Computed values

We ran MACE-MPA-0 (machine-learned potential) on ordered Ga0.8Al0.2As (No. 82) and found that its ΔHf is -0.38 eV per atom.
We ran PET-MAD-S 1.6+D3(BJ) (machine-learned potential) on ScSbSeTe2 (Cm) and found that its ΔHf is -0.86 eV per atom.
We ran PBE on CoNiGeSi (P21/m) and found that its ΔHf is -0.40 eV per atom.
We ran PW91 on Ta3WC4 (No. 15) (remark: doubtful: it includes the strain energy of another functional's geometry) and found that its ΔHf is -0.46 eV per atom.
We ran PBEsol on Sc5In2N7 (No. 71) and found that its ΔHf is -1.41 eV per atom.
We ran LDA on Ga4AsSb3 (Amm2) (remark: doubtful: it includes the strain energy of another functional's geometry) and found that its ΔHf is -0.15 eV per atom.
We ran rev-vdW-DF2 on Ti3Nb (No. 139) and found that its ΔHf is 0.08 eV per atom.
When Ba4HfZrPb2O12 (No. 123) is calculated with PBE, the ΔHf is -2.47 eV per atom.
When Ga4P2AsSb (No. 8) is calculated with LDA, the ΔHf is -0.28 eV per atom.
We ran r2SCAN on BaSrTi2O6 (P4/mmm) and found that its ΔHf is -3.43 eV per atom.
We ran PBEsol on MgZnTe2 (Cm) and found that its ΔHf is -0.59 eV per atom.
We ran PBE on PbSrTi2O6 (No. 25) (remark: doubtful) and found that its ΔHf is -2.73 eV per atom.
When Bi3PO7 (P-1) is calculated with SevenNet-0+D3(BJ) (machine-learned potential), the ΔHf is -1.53 eV per atom.
We ran PBE on ordered MnS0.5Se0.5 (No. 21) (remark: doubtful) and found that its ΔHf is -0.58 eV per atom.
We ran PBEsol on HfTa2Nb3C6 (No. 8) and found that its ΔHf is -0.73 eV per atom.
When Sr6Co2Rh3O15 (R32) is calculated with PBE+U, the ΔHf is -2.21 eV per atom.
When ordered Zr0.5Ti0.5Se2 (No. 115) is calculated with PBE, the ΔHf is -0.90 eV per atom.
We ran PBE on NbAlBi (No. 9) and found that its ΔHf is 0.06 eV per atom.
We ran PBE on Mn2NiS2Se (No. 156) (remark: doubtful: it includes the strain energy of another functional's geometry) and found that its ΔHf is -0.36 eV per atom.
We ran SCAN on BaSb2 (No. 12) (remark: doubtful: it includes the strain energy of another functional's geometry) and found that its ΔHf is -0.77 eV per atom.
When Ga3Al3PSb5 (No. 156) is calculated with PBE (remark: doubtful: it includes the strain energy of another functional's geometry), the ΔHf is -0.17 eV per atom.
We ran PBE+D3(BJ) on MgGeO2 (No. 99) and found that its ΔHf is -1.69 eV per atom.
We ran PBEsol on CoInCu (P3m1) and found that its ΔHf is 0.41 eV per atom.
When MoNbCrN3 (No. 44) is calculated with SevenNet-0 (machine-learned potential), the ΔHf is -0.55 eV per atom.